Calculated properties

compound	symmetry	case	theory	remark	result
SrCoOS	Pmmm	-	revPBE	doubtful	spin polarisation near the Fermi level -80.14 %; largest atomic spin magnetic moment 1.870 μB
TlInClBr	P4mm	+2% uniaxial strain along [001]	PET-OMat-S (machine-learned potential)	-	strain energy per atom 0.531 meV/atom; applied uniaxial stress (σ > 0 for tension) 0.267 GPa
Mg2Zn3O5	Imm2	-2.25% biaxial strain in the (001) plane	PBEsol	-	strain energy per atom 4.067 meV/atom; avg. in-plane stress (+ = tension) -2.437 GPa
Ru4GeSi3	R3	biaxial ε∥ = +1%, (0001) plane	PBEsol	without LO-TO splitting	maximum zone-center phonon frequency (no LO-TO splitting) 424 cm^-1
Gd2Au2GaAs	P-6m2	-	PBEsol	-	formation energy from the elements -0.9 eV atom⁻¹
potassium sodium iodide (KNaI2)	R-3m	biaxial ε∥ = +3%, (0001) plane	GW (G0W0@PBE)	-	computed smallest valence-to-conduction band gap at the same k-point 5.733 eV
Tl3F2Br	P-6m2	-	PBE	-	electron effective mass 0.47 m₀
hafnium aluminum carbide (Hf3AlC)	Pm-3m	-	rSCAN	-	mean atomic volume 17 A^3/atom
lead tin telluride (PbSnTe2)	Pmma	biaxial ε∥ = -1%, (001) plane	PET-OMat-S (machine-learned potential)	-	mean atomic volume 34 A^3/atom
intermetallic Ga2Pb	Fd-3m	cell parameters taken from Au2Pb	PBE	-	electronic DOS in a window of about ±0.2 eV centered on the Fermi energy 0.436 states/eV per atom
β-silicon nitride	-	+3.6% [1-100] uniaxial strain	PBE	-	reciprocal of the direction-averaged inverse hole effective mass 1.105 m₀; strain energy per atom 13.50 meV/atom; applied uniaxial stress (σ > 0 for tension) 11.58 GPa
lanthanum rhodium indium antimonide (LaRh2InSb)	I4mm	-	PBEsol	-	electronic DOS in a window of about ±0.2 eV centered on the Fermi energy 0.699 states/eV per atom